Simulation summary

compound, space group, system, theory, remark, work function [eV], measured
PtCuAl₄(100), No. 97, 12.1 Å film, DFT (LDA), -, 4.5, -
PdNiGe₂, -, "thin film exposing the (100) face, about 9 Å thick (on the ordered crystal's own axes), with Co for the outermost Ni", DFT-PBEsol, -, 4.7, -
SrAg₂Hg(001), No. 63, 15.1 Å film, RPBE, -, 3.0, -
FeSi-type RuSi(001), -, 4.7 Å film, DFT-PBE, -, 4.6, -
Ta₂W₂TiC₅(110), No. 139, 4.4 Å film, DFT (r2SCAN), -, 3.5, -
WSiC2, Pmn21, "(010) surface, 19.9 Å film", DFT (r2SCAN), -, 4.7, -
RbC₈(101̄0), No. 191, 12.8 Å film, DFT-PBE, -, 2.6, -
CoNiGeSi(010), No. 31, 16.0 Å film, PW91, -, 4.7, -
SnSTe, -, sheet, DFT-PBEsol, doubtful, 5.5, -
LuNiZnIn(110), No. 216, 4.6 Å film, DFT-PBEsol, -, 3.8, -
AgCuIn₄(100), No. 97, 13.7 Å film, vdW-DF-cx, -, 3.8, -
B2 RuAl, Pm-3m, "(110) surface, 8.5 Å film", DFT-PBEsol, -, 4.8, -
HfMnGe(101̄0), No. 189, 22.6 Å film, DFT-PBEsol, -, 3.8, -
cubic SrSi₂(001), -, 4.9 Å film, DFT-PBE, -, 3.3, -
HfTi₂Se₆, -, "neutral missing Hf atom in a sheet, 36-atom cell", DFT-PBEsol, -, 5.9, -
Zr₂CSi(010), No. 26, 15.1 Å film, DFT (r2SCAN), -, 3.9, -
TiSnS₂Se₂, -, free-standing 2D crystal, hybrid DFT (HSE06), "doubtful: the run may have ended in a false, metastable or unconverged electronic or spin state", 6.1, -
VSnS2Se2, C2/m, "sheet, 2 layers", vdW-DF2, -, 5.9, -
LiBaBi(112̄0), No. 187, 7.3 Å film, DFT-PBE, -, 3.2, -
alpha-Bi(0001), -, 15.5 Å film, DFT (r2SCAN), doubtful, 4.1, "Bi (R-3m): work function = 4.22 eV (relatively uncertain value, photoemission)"
In₂GaPSb₂(010), No. 44, 6.7 Å film, DFT-PBE, -, 4.6, -
YSc₅N₆(010), No. 65, 20.4 Å film, DFT-PBEsol, -, 3.9, -
hcp Ag(101̄0), No. 194, 14.9 Å film, revPBE, -, 4.0, Ag (Fm-3m): work function = 4.74 eV
TiPdGe, P-62m, "(10-10) surface, 15.1 Å film", DFT-PBE, -, 4.2, -
HfVSe₄, No. 10, "free-standing 2D crystal, 2 layers", r²SCAN+rVV10, -, 5.7, -
NbReSi(101̄0), No. 189, 5.9 Å film, DFT-PBE, -, 4.4, -
FeB₄(010), No. 58, 5.3 Å film, DFT-PBE, -, 5.9, -
SrNi₂Ge₂(100), No. 139, 4.1 Å film, DFT-PBE, -, 3.6, -
NiCu6, -, "(001) film, about 8 Å thick ({311} on the underlying cubic axes), with Au for the outermost Cu", DFT (LDA), -, 5.3, -
WHfSe₄, No. 8, "free-standing 2D crystal, 2 layers", rev-vdW-DF2, -, 5.8, -
TaSe2, -, sheet, optB88-vdW, -, 5.6, -
Fe, -, "thin film exposing the (111) face, about 12 Å thick, with Mo for the outermost Fe", DFT-PBEsol, doubtful, 3.6, -